compound & symmetry & case & functional & result \\
\hline
Sr$_{3}$SSe$_{2}$ & Immm & - & r2SCAN & length of lattice vector a 4.381 Å; unit-cell parameter b 6.207 Å; c 13.16 Å \\
PtAu$_{2}$Zn & I$\bar{4}$m2 & Mn on the Pt site, substitution level 1/8 & PBEsol & length of lattice vector a 3.971 Å; c 7.926 Å; average distance from the dopant site to its 12 nearest neighbors 2.796 Å; volumetric strain based on volume per atom -0.061 % \\